Simulation summary

[r2SCAN+rVV10] SiF4 on clean Cu(111), coverage 1.14 per nm², intact: net Bader charge on the adsorbate = -0.07 e, work function change on adsorption = -0.13 eV
[r2SCAN+rVV10] 8-cation-layer α-Al2O3(01-12) slab (corundum, R-3c) in vacuum, indexed on a 4.8 × 4.8 × 13.0 Å cell, with 2 H2O taken up on each face per 24 Å² cell (remark: not checked against measurements): change from the bulk in the spacing between cation layers 1 and 2 (counted from the surface, mean of both faces) = 3.8 %, change from the bulk in the spacing between cation layers 2 and 3 (counted from the surface, mean of both faces) = -0.5 %, change from the bulk in the spacing between cation layers 3 and 4 (counted from the surface, mean of both faces) = 0.3 %, change from the bulk in the spacing between cation layers 4 and 5 (counted from the surface, mean of both faces) = -0.1 %
[optB88-vdW//rev-vdW-DF2] HfSi(210) surface step from Si2H6* + I* to SiH3SiH2* + HI* (reaction on the Si-terminated slab, bulk cell b < c < a) (remark: the same calculation in rev-vdW-DF2 missed its lab check): activation barrier from the separately adsorbed reactants = 1.46 eV
[a collision-limit estimate on ωB97M-V//PBE0-D3(BJ)] the gas-phase reaction Sc(acac)3 → Sc(acac)2 + acac, acac: acetylacetonato (remark: not checked against measurements; the functionals disagree widely): log10 of an upper bound on the high-pressure rate constant in s⁻¹ (200 °C) = -34.0, log10 of an upper bound on the high-pressure rate constant in s⁻¹ (300 °C) = -24.4, log10 of an upper bound on the high-pressure rate constant in s⁻¹ (400 °C) = -17.7
[DFT-r2SCAN] underdense amorphous InGaZnO4 of density 5.24 g/cm³, O atom (bonded to 1 In and 2 Ga; 3.28 Å from the defect) at interstitial H (charge -1; as a hydroxyl; nearest metals Ga at 2.5 Å, In at 2.6 Å, In at 2.9 Å, Ga at 2.9 Å and In at 3.0 Å) (remark: such values missed their lab check; a learned potential made the glass; metals trap two of the electrons, and in HSE06 such forms are almost never as stable as charge +1; includes a lasting rearrangement of the glass): quadrupole coupling C_Q of ¹⁷O = 4.96 MHz, field-gradient asymmetry η = 0.67
[r2SCAN-D4//ωB97X-D3(BJ)] gas-phase dissociative ionization e⁻ + TeHEt → TeEt + H⁺ + 2 e⁻ (remark: not checked against measurements): thermochemical threshold energy at 0 K = 16.27 eV
[HSE06 on r2SCAN geometries] amorphous indium gallium zinc oxide with an atomic ratio of In:Ga:Zn = 3:1:2, Ga atom (bonded to 4 O; 3.88 Å from the defect) at an O vacancy (charge 0; the missing O was bonded to 3 In; nearest metals In at 1.8 Å, In at 1.8 Å, In at 2.1 Å, Ga at 3.6 Å and Zn at 3.7 Å) (remark: such values missed their lab check; a learned potential made the glass): quadrupole coupling C_Q of ⁷¹Ga = -17.8 MHz
[DD-PBE0] N on O's site in amorphous In-Ga-Zn oxide (In:Ga:Zn = 1:3:2), at an O site originally bonded to Ga at 1.85 Å, In at 2.09 Å, In at 2.09 Å, Fermi level at the conduction band minimum, against ½N2 and ½O2 (remark: a learned potential made the glass; not checked against measurements, and a related check on crystals missed; one site in one model): formation energy (charge +1) = 5.87 eV, formation energy (charge -1) = 3.56 eV
[a mean-field microkinetic model on RPBE//rev-vdW-DF2 (worse than guessing on published processes)] AB-type thermal ALD process for Ir on Ir(211) (A = Ir(cod)Cp, B = CH3OH), doses: 10 Pa for 2 s then 100 Pa for 10 s, with 5 s purges, cod: 1,5-cyclooctadiene (remark: this model missed its lab check; every site acts as a step edge in the model; the model has no sink for the precursor's carbon, so any that stays limits growth; no growth of Ir, with solid C favoured; that may be false, as this functional puts deposition too far uphill): net Ir growth per cycle (100 °C) = 0.00 atoms/nm², net Ir growth per cycle (200 °C) = 0.00 atoms/nm², net Ir growth per cycle (400 °C) = 0.00 atoms/nm²
[DFT-HSE06] an interstitial O2 molecule in amorphous In-Ga-Zn oxide (In:Ga:Zn = 2:1:3) (remark: a learned potential made the glass; not checked against measurements, and a related check on crystals missed): standard deviation over sites beside voids of the transition level (0/-2) = 0.27 eV, standard deviation over sites beside voids of the transition level (0/-1) = 0.33 eV, standard deviation over sites beside voids of the transition level (-1/-2) = 0.38 eV
[PBE0-D3(BJ)//ωB97X-D3(BJ)] the gas-phase dissociative electron attachment e⁻ + H2CN → CH2⁻ + N, parent molecule: methaniminyl radical (remark: not checked against measurements): thermochemical threshold energy at 0 K = 5.89 eV
[optB88-vdW//rev-vdW-DF2] splitting of chemisorbed CO2 into adsorbed CO and an oxygen adatom on Al-terminated θ-CuAl2(001) (remark: the same calculation in rev-vdW-DF2 missed its lab check; the surface itself rearranges; the saddle is mainly another motion than the bond's breaking): activation barrier from the adsorbed reactant = 0.43 eV, energy of the transition state relative to the gas-phase reactant = -1.14 eV